First-principles data

At the r2SCAN on r2SCAN+rVV10 geometries level, an O atom (bonded to C and Hf, and to Si of the surface; O-C 1.44 Å, O-Hf 2.14 Å, O-surface Si 1.75 Å) of intact adsorbed Hf(OMe)4 on dried amorphous SiO2, with strained, exposed Si and 1.4 free OH per nm² (coverage 0.69 per nm²) (remark: one small patch, and a learned potential made the glass; the surface is metastable, as it has a lower form; at best metastable, as a reacted form is lower) shows a ground-state QTAIM charge of O of -1.35 e, a Bader charge on O in the core-hole state, including the charge of the hole of -0.79 e and an increase in the adsorbate's Bader electron population with the core hole (an overestimate of the charge transfer) of 0.14.

According to transition-state theory on rev-vdW-DF2//r2SCAN+rVV10, bis(ethylcyclopentadienyl)ruthenium adsorbed on a full inhibitor layer of benzotriazole (bound by benzotriazole → C6H4N3* + ½ H2; 4.7 per nm²), less one molecule per cell, on bare (111) face of copper (supercell area 1.48 nm², p_gas = 10 Pa) (remark: not checked against measurements; with estimated vibrations) has a log10 θeq of the intact molecule at 250 °C, neglecting reactions of -10.0.